First-principles data

Within r2SCAN+rVV10, a GaZnKAs2(010) slab [Pnma] is found to have a γ_surf of 0.60 J m⁻².
Within r²SCAN, an In2PdRhMg2(100) slab [P-4m2] is found to have a γ_surf of 0.99 J m⁻².
Zn4Pt [P213] was studied in G0W0 from r2SCAN, where its G0W0 electron lifetime at 2 eV equals 15.0 fs, its electron inelastic mean free path λ at 2 eV in the G0W0 approximation equals 9.1 nm, its electron inelastic mean free path λ at 5 eV in the G0W0 approximation equals 2.4 nm, its hot-hole lifetime at 2 eV (G0W0) equals 10.6 fs and its G0W0 hole inelastic mean free path at 2 eV equals 4.0 nm.
SnInSe3 [R-3] was studied in r2SCAN+rVV10, where its E_form equals -0.49 eV atom⁻¹.
Within r²SCAN, Be8Ni11Ti [P4/mmm] is found to have a bulk modulus B_0 of 202 GPa.
Within Boltzmann equation in PET-MAD, on a structure that the potential relaxed and DFT didn't, V2Ba2TlCsO8 [P21] (temperature: 300) is found to have an off-diagonal share of the lattice thermal conductivity at room temperature in an MLIP-based BTE calculation of 55.39 %, a relative weight of the four-phonon channel in the scattering of phonons that carry heat, from MLIP-based Boltzmann transport at room temperature of 22.6 %, a Λ at κ_cum/κ_L = 0.5 (MLP-based phonon BTE, 300 K) of 1.7 nm, a κ_L along a at room temperature (MLIP, BTE) of 0.64 W/m-K, a phononic thermal conductivity κ_ph parallel to the crystallographic b axis at room temperature from the BTE with a machine learning potential (MLP) of 0.47 W/m-K and a c-axis lattice thermal conductivity at room temperature from the Boltzmann transport equation with a machine-learned potential of 0.55 W/m-K.
BaSrMgWN4 [P21/m] was studied in DD-r2SCANH with spin-orbit coupling, where its bandgap difference (lowest direct − fundamental, DD-r2SCANH) equals 0.05 eV.
TiMnBi2O6 [R3] was studied in r²SCAN, where its bulk modulus B_0 equals 94 GPa.
Within r2SCAN+rVV10, Pr5BaP4 [R-3m] is found to have an E_form of -1.38 eV atom⁻¹.
Sc4MgPdAu9 [I4] was studied in phonons alone in r2SCAN, at 300 K, where its electron mean free path λ at room temperature (r2SCAN) equals 11.4 nm.
Ga2BaH [P3m1] was studied in r²SCAN, where its shear modulus equals 35 GPa and its tensile modulus equals 83 GPa.
Within r²SCAN, KIrO2 [P63/mmc] (temperature: 300) is found to have a r2SCAN-BTE phonon thermal conductivity at room temperature, maximised over all directions of 65.90 W/m-K, a Tr(κ_L)/3 of the isotopically pure material at room temperature (BTE, r2SCAN functional) of 48.87 W/m-K, a proportion of heat-carrying phonon scattering due to four-phonon interactions in an r2SCAN BTE calculation at room temperature of 17.4 %, a r2SCAN BTE mean free path Λ_50 at 50% thermal conductivity accumulation at room temperature of 76.0 nm, a phononic thermal conductivity κ_ph parallel to the crystallographic a axis at room temperature from the BTE at the r2SCAN level of 65.90 W/m-K and a κ_lat,b (300 K, BTE, r2SCAN) of 65.90 W/m-K.
Within r²SCAN, Mn4Fe3Ga2 [P-1] is found to have a bulk modulus B_0 of 104 GPa.
BiMgSrH [P4/nmm] was studied in HSE06 (remark: with a line 99% as strong at 692 cm⁻¹), where its frequency ω of the mode with the highest IR intensity at the HSE06 level equals 749 cm-1.
ordered W0.25Mo0.75Re [Pm] was studied in r²SCAN, where its bulk modulus B_0 equals 332 GPa.
Bi4Mg5Ca [P-3m1] was studied in r2SCAN+rVV10, where its phononic thermal conductivity κ_ph parallel to the crystallographic a axis at room temperature from the BTE at the r2SCAN level equals 1.42 W/m-K, its κ_lat,b (300 K, BTE, r2SCAN) equals 1.42 W/m-K, its κ_L,c(300 K) from DFT (r2SCAN) + phonon BTE equals 1.61 W/m-K, its r2SCAN BTE mean free path Λ_50 at 50% thermal conductivity accumulation at room temperature equals 13.1 nm, its proportion of heat-carrying phonon scattering due to four-phonon interactions in an r2SCAN BTE calculation at room temperature equals 14.4 % and its r2SCAN-BTE phonon thermal conductivity at room temperature, maximised over all directions equals 1.61 W/m-K.